crystal  space group  case  theory  remark  result
otherwise hydrogen-terminated Si(001) 2x1 surface  -  reaction F* + H* → HF(g) (recombinative desorption) at neighbouring atoms of two dimers in one row (Ge-F and Ge-H), lateral cell area of 2.36 nm²  transition-state theory on HSE06-D3(BJ)//r2SCAN+rVV10  r2SCAN+rVV10 missed its lab check on barriers; a state with two lone dangling bonds may have a lower, spin-polarized form; the products lie above the transition state  log10 of the rate constant of crossing the barrier in s⁻¹ (400 °C) -0.8; log10 of the rate constant of crossing the barrier in s⁻¹ (600 °C) 2.4; log10 of the rate constant of crossing the barrier in s⁻¹ (800 °C) 4.4; log10 of the rate constant of crossing the barrier in s⁻¹ (1000 °C) 5.8
gas-phase ligand exchange SiH3N(CH3)2 + AlI3 → SiH3I + Al(N(CH3)2)I2  -  -  PBE0-D3(BJ)//ωB97X-D3(BJ)  not checked against measurements  reaction enthalpy at 298 K 13.0 kJ/mol
gaseous GeCl2(CO)  -  name: carbonyldichlorogermanium  ωB97X-D3(BJ)  -  Hirshfeld charge on the Ge atom 0.32 e; Hirshfeld charge on each Cl atom -0.21 e; Hirshfeld charge on the carbonyl ligand 0.10 e
beta-Si$_{3}$N$_{4}$  -  C substitutional on N, nitrogen site having 3 silicon neighbours, mean distance 1.74 Å, excess of spin-up over spin-down worth 1 μB at charge 0 and 0 μB at charge -1, charge 0 relaxed to a metastable form  DD-r2SCAN  such values missed their lab check  relaxation energy (charge 0, from the geometry of charge -1) 0.83 eV; Huang Rhys factor (charge 0, from the geometry of charge -1) 9.6; effective phonon energy (charge 0, along the 0/-1 configuration coordinate) 78 meV; relaxation energy (charge -1, from the geometry of charge 0) 0.84 eV; Huang Rhys factor (charge -1, from the geometry of charge 0) 9.3; effective phonon energy (charge -1, along the 0/-1 configuration coordinate) 82 meV
gas-phase silylation reaction RhCl(CO)$_{2}$ + Si$_{2}$Cl$_{6}$ → Rh(SiCl$_{3}$)(CO)$_{2}$ + SiCl$_{4}$  -  -  ωB97M-V//ωB97X-D3(BJ)  not checked against measurements  transition-state enthalpy at 298 K (relative to the separated reactants, singlet path, step 2 of 2) -94.7 kJ/mol
gas-phase bond fission of ScFCl$_{2}$ yielding ScFCl + Cl  -  -  r2SCAN-D4//ωB97X-D3(BJ)  not checked against measurements  bond dissociation energy at 0 K 5.26 eV
YAG (Al$_{5}$Y$_{3}$O$_{12}$)  Ia-3d  B substitutional on Y  r2SCAN with HSE06 band edges  the carriers may be the host's own; a charge may not be stable; a further charge may be stable  lowest stable charge -2 e
gas-phase dissociation AlCl(OtBu) → AlCl + OtBu  -  -  ωB97M-V//ωB97X-D3(BJ)  not checked against measurements  bond dissociation energy at 0 K 2.71 eV
Si(110)-H surface  -  neutral Te atom on Si's site, lateral cell area of 1.25 nm²  HSE06-D3(BJ)//r2SCAN+rVV10  r2SCAN+rVV10 missed its lab check; its electronic state is in doubt  segregation energy from the sixth atomic layer to the top atomic layer, with that site's H gone to the gas as ½ H2 (negative if favourable) -1.32 eV
bare W(110) slab  -  reaction [C7H5O]* + Mo(CO)6 → [C7H5O]Mo(CO)5* + CO at a full inhibitor layer of benzaldehyde (bound by benzaldehyde → C7H5O* + ½ H2; 2.0 per nm²), slab cell with a surface area of 1.48 nm²  optB88-vdW//r2SCAN+rVV10  not checked against measurements  transition-state energy (relative to the separated reactants) 0.81 eV; activation barrier (from the adsorbed state) 1.30 eV; reaction energy (from the separated reactants to the adsorbed products) 0.13 eV; reaction energy (from the separated reactants to the separated products) 0.35 eV
pair of neutral I and Tl atoms in vacuum  -  different orbitals for different spins, lowest state found  scalar-relativistic MP2  unlike r2SCAN's  net number of unpaired spins (0.7 Å apart) 0.00; net number of unpaired spins (0.9 Å apart) 2
gas-phase dissociative ionization e⁻ + SiCl2(NHMe2) → SiCl2⁺ + HNMe2 + 2 e⁻  -  -  r2SCAN-D4//ωB97X-D3(BJ)  not checked against measurements  thermochemical threshold energy at 0 K 10.55 eV
amorphous indium gallium zinc oxide with an atomic ratio of In:Ga:Zn = 4:1:1  -  O atom (bonded to 3 In; 2.59 Å from the defect) at an O vacancy (charge +2; the missing O was bonded to 3 In and 1 Ga; nearest metals In at 2.2 Å, In at 2.4 Å, Ga at 2.6 Å, In at 2.8 Å and In at 3.8 Å)  LAK on r2SCAN geometries  such values missed their lab check; a learned potential made the glass; the sign means little, as η is near 1  quadrupole coupling C_Q of ¹⁷O -4.43 MHz
decomposition of adsorbed CH$_{3}$C to adsorbed CH$_{3}$ and adsorbed atomic carbon on the Ru(10-11) surface  -  -  r2SCAN+rVV10//rev-vdW-DF2  not checked against measurements  reaction energy (each species adsorbed separately) -0.29 eV
the reaction H2* + F* → HF* + H* on Mo(110) precovered with 7.1 F per nm²  -  1.12 nm² cell  harmonic transition-state theory on RPBE//rev-vdW-DF2  the layer rearranges into a higher form than its reference, and a lower one may exist  log10 of the forward rate constant in s⁻¹ (200 °C, per site at unit coverages) 5.3; log10 of the forward rate constant in s⁻¹ (300 °C, per site at unit coverages) 6.5; log10 of the forward rate constant in s⁻¹ (400 °C, per site at unit coverages) 7.4
monoclinic HfO2  P21/c  Co on Hf's site, charge +2, spin 3/2, about C1 symmetry  DD-PBE0 on HSE06 geometries  a lower, rearranged state exists; the ground state is unsure  net spin on all the Co atoms 1.05 electrons; net spin on all the Hf atoms -0.04 electrons; net spin on all the O atoms 1.99 electrons
ZrO$_{2}$  P4$_{2}$/nmc  Ag at an interstitial site  r2SCAN meta-GGA  this charge state isn't settled  Bader charge of the Ag atom (defect charge +4) 1.05 e; Bader charge of the Ag atom (defect charge +3) 1.06 e
Al$_{7}$ScN$_{8}$  Cm  Mg substitutional on Sc, ordered alloy  r2SCAN with HSE06 band edges + a polaron self-interaction correction  may be too deep; the host's gap may be too narrow; this method missed its lab check  transition level above valence band (0/-1) 1.21 eV; transition level below conduction band (0/-1) 4.13 eV
excess carbon atom in a-Ru$_{50}$Ta$_{50}$  -  averaged over supercells, no ZPE correction  PBEsol on rescaled r2SCAN geometries  not checked against measurements; a learned potential made the glass  solution energy at the most stable site (per atom, from diamond) -0.93 eV
extra Mo atom in hydrogenated amorphous silicon carbide (SiC:H) with 42% H  -  mean of per-cell minimum-energy sites  r2SCAN+rVV10 on r2SCAN geometries  not checked against measurements; the glass is a bond-switching model; inside a band  transition level above valence band (+2/+1) -0.02 eV
unsupported (210) nanosheet of 9 cation layers taken from cubic rock-salt MgO (Fm-3m)  -  uncovered surfaces  r2SCAN+rVV10  not checked against measurements; the k-mesh can miss a band edge  ionisation energy (mean of both faces) 5.57 eV; electron affinity (mean of both faces) 1.83 eV; computed band gap (counting any surface states) 3.75 eV
reaction Al(CH3)3* → Al(CH3)2* + CH3* on Al/Ni-terminated NiAl(110) precovered with 3.7 (Cp) per nm²  -  lateral cell area: 1.64 nm²  harmonic transition-state theory on RPBE//rev-vdW-DF2  it may split as it lands; the barrier may be too high, as the path starts above the reactants' lowest state; the saddle has no imaginary mode on a rigid slab; the saddle is mainly another motion than the bond's breaking; may be too fast, as any rise to the separated fragments isn't counted; the reactant is unbound in this method, so this means little  log10 of the forward rate constant in s⁻¹ (200 °C) -9.5; log10 of the forward rate constant in s⁻¹ (300 °C) -6.1; log10 of the forward rate constant in s⁻¹ (400 °C) -3.7
hydrogen-free a-SiOC containing 9 at.% carbon (Si$_{42}$C$_{10}$O$_{64}$ cell)  -  one triplet O2 molecule, passing through a ring of 10 Si, 1 C and 9 O at one cell's bottleneck, centered 2.35 Å from the nearest atom of the glass before gas insertion, closest approach O to O 2.49 Å  r2SCAN+rVV10  not checked against measurements; the glass is a bond-switching model; the search can miss sites where the gas takes an electron or reacts  barrier to permeation (highest point of the easiest path through the glass, relative to the free gas) 0.31 eV; barrier to diffusion (highest point of the easiest path through the glass, relative to the lowest site) 0.63 eV; zero-point correction to the barrier to permeation 0.04 eV
transition state for the gas-phase abstraction reaction Pt(CH$_{3}$)$_{2}$(CO)$_{2}$ + H → Pt(CH$_{2}$)(CH$_{3}$)(CO)$_{2}$ + H$_{2}$  -  S = 1/2 pathway  ωB97X-D3(BJ)  -  C-H distance (breaking bond) 1.34 Å; C-H Mayer bond order (breaking bond) 0.49; H-H distance (forming bond) 0.96 Å; H-H Mayer bond order (forming bond) 0.47